Computed values

| crystal | space group | case | theory | result |
|---|---|---|---|---|
| the third transition state in the aqueous cleavage of the Si-H bond of Si(GeH3)(OH)2-H (a cluster model of SiGe) by F⁻ | - | 3 further explicit waters, etchant at 1 mol/L, associative path; at this point: H transfer | ωB97M-V/SMD//B3LYP-D4 | IAO charge on the central Si atom 1.61 e; leaving-hydrogen IAO charge -0.60 e |
| ScNiGe | Pnma | r2SCAN-optimized geometry with lattice parameters b < a < c | r2SCAN meta-GGA | ballistic-limit conductance per cross-sectional area, current crossing the (001) plane 0.304 ×10¹⁵ S/m²; ballistic-limit conductance per cross-sectional area, current crossing the (100) plane 0.405 ×10¹⁵ S/m²; ballistic-limit conductance per cross-sectional area, current crossing the (010) plane 0.612 ×10¹⁵ S/m²; ballistic-limit conductance per cross-sectional area, current crossing the (110) plane 0.551 ×10¹⁵ S/m²; ballistic-limit conductance per cross-sectional area, current crossing the (101) plane 0.374 ×10¹⁵ S/m²; ballistic-limit conductance per cross-sectional area, current crossing the (011) plane 0.556 ×10¹⁵ S/m² |